Task: estimate the r2SCAN result for Ag2YbLiSb2 (P-3m1) ((0001) in-plane biaxial strain of +1.5%).
Answer: lattice constant a 4.658 Å, lattice constant c 7.207 Å, density 7.838 g/cm³, mean distance to the nearest neighbour 2.889 Å, shortest distance from Li to its first shell of neighbours 2.893 Å and longest distance from Li to its first shell of neighbours 2.893 Å